Calculated properties

Compound & Symmetry & System & Method & Remark & Result \\
\hline
AgCu$_{2}$PS$_{4}$ & Pmn2$_{1}$ & Sn on the S site (SnS) (site 1 of 3), site fraction 1/16 & r2SCAN0 & - & theoretical HOMO-LUMO gap 1.303 eV \\
W$_{4}$MoS$_{10}$ & R3m & neutral vacant S site (VS) (site 6 of 10), 45-atom supercell & HSE06+D3(BJ) & - & theoretical HOMO-LUMO gap 0.561 eV \\
In$_{4}$P$_{3}$As & I2$_{1}$2$_{1}$2$_{1}$ & Ge on the As site (GeAs), site fraction 1/4 & DFT-LDA & - & theoretical HOMO-LUMO gap 0.000 eV \\
Cu2TlInS4 & I-4 & Si substituting for Tl, 1 in 4 & MS-B86bl & - & theoretical HOMO-LUMO gap 0.000 eV \\
In2GaAlAs4 & I-42m & Si substituting for Ga, 1 in 5 & DFT (PBEsol) & - & theoretical HOMO-LUMO gap 0.000 eV \\
VWMoMn & F-43m & neutral V-on-Mn antisite, 32-atom cell & DFT (PBEsol) & doubtful: the moment doesn't fit the electron count, so bands are partly filled on this k-mesh & theoretical HOMO-LUMO gap 0.000 eV \\
CaAg$_{2}$S$_{2}$ & P-3m1 & Hg on the Ag site (HgAg), site fraction 1/18 & PBEsol0 & - & theoretical HOMO-LUMO gap 0.890 eV; total spin magnetic moment of the cell 1 Bohr magnetons; maximum site-projected spin moment 0.221 Bohr magnetons \\
Cu$_{2}$ZnGeTe$_{4}$ & I-4 & Na on the Cu site (NaCu) (site 2 of 2), site fraction 1/8 & hybrid DFT (HSE06) & - & theoretical HOMO-LUMO gap 0.835 eV \\